Computed values

Crystal, Symmetry, Functional, Result
rhombohedral ZnHf4C2N, R-3m, DFT-r2SCAN, absorptive part of the interband relative permittivity at 0.5 eV 27; absorptive part of the interband relative permittivity at 0.75 eV 42; absorptive part of the interband relative permittivity at 1 eV 23; absorptive part of the interband relative permittivity at 1.25 eV 20; absorptive part of the interband relative permittivity at 1.5 eV 19; absorptive part of the interband relative permittivity at 2 eV 16
orthorhombic YPSe, Pnma, DFT-r2SCAN, V/N 21.2 Å3/atom
trigonal ZnAcIO6, P312, DFT-r2SCAN, magnitude of e²qQ/h at the O site 8.50 MHz; highest O NQR frequency 2.52 MHz
hexagonal SnCu2La, P63/mmc, DFT-r2SCAN, unscreened Drude plasma frequency ħω_p 3.89 eV; minimum unscreened ħω_p over polarizations 3.05 eV; position of the lowest plasmon resonance 12.91 eV; solar absorptance α_s (opaque) 47 %; light transmittance τ_v of a 10 nm layer 24 %; bandwidth of hyperbolic dispersion 0.00 eV
monoclinic CrAlIn2Te6, C2/c, r2SCAN+rVV10, n-type DOS effective mass 2.1 m₀; CB effective density of states at 300 K 7.9e+19 per cm³; splitting between the lowest CB and the next like-spin CB 0.13 eV; hole effective mass 0.63 m₀; hole DOS mass m_dh 1.1 m₀; N_v at 300 K 2.9e+19 per cm³
trigonal Au3MgSc2, P-3m1, DFT-r2SCAN, absorptive part of the interband relative permittivity at 3 eV 8.1; absorptive part of the interband relative permittivity at 5 eV 7.7
defect stannite zinc thiogallate, -, DFT-r2SCAN, ab-plane effective electron mass 0.23 m₀; electron m* (∥ c) 0.28 m₀
Er2Au2Sn, P42/mnm, DFT-r2SCAN, reflectance at 450 nm 58 %; reflectance at 550 nm 62 %; reflectance at 633 nm 59 %; reflectance at 650 nm 59 %
Ca2Pd3CuSn4, P-4m2, DFT-r2SCAN, N_3d(E_F) of Ca in states/(eV·Ca atom) 0.36; N_4d(E_F) of Pd in states/(eV·Pd atom) 0.22; N_3d(E_F) of Cu in states/(eV·Cu atom) 0.12; N_5s(E_F) of Sn in states/(eV·Sn atom) 0.054; N_5p(E_F) of Sn in states/(eV·Sn atom) 0.50
NaCa2MoF8, Cmmm, r2SCAN+U shifted to the HSE06 gap, photon energy hν at the 1 per micron onset of direct absorption 7.44 eV; computed blueshift of the absorption onset from the bandgap 2.88 eV; photon energy hν at the 10 per micron onset of direct absorption 8.21 eV; coefficient of direct absorption for 589 nm light 0.00 per μm; limiting efficiency of a 0.5-micrometre-thick solar cell based on the direct absorption spectrum 0.0 %
Cu2SiSe3, Imm2, DFT-r2SCAN, "real dielectric function ε_1(633 nm) 9.8; optical dielectric constant (imaginary part, 633 nm) 2.4"
Ca2Rh2Bi, C2/c, DFT-r2SCAN, absorptive part of the interband relative permittivity at 3 eV 9.0; absorptive part of the interband relative permittivity at 5 eV 5.9